HSE06 on r2SCAN geometries predicts that an O atom (bonded to 2 In and 2 Zn; 3.04 Å from the defect) at an O vacancy holding two H (charge 0; as two H on metals; the missing O was bonded to 1 In and 2 Ga; nearest metals Ga at 1.6 Å, In at 2.2 Å, Ga at 2.5 Å, Zn at 2.9 Å and Ga at 3.6 Å) in InGaZnO₄ (amorphous, low density, 5.53 g/cm³) (remark: such values missed their lab check; a learned potential made the glass) has a ¹⁷O quadrupole coupling constant (C_Q) of -4.88 MHz.